First-principles data

compound; symmetry; case; functional; computed bandgap energy [eV]
Bi2Ga3P; Imm2; -; r2SCAN+D3(BJ)-ATM; 0.00
AlNbO4 (aluminium niobate); Pnc2; (100) in-plane biaxial strain of -0.75%; HSE03; 4.37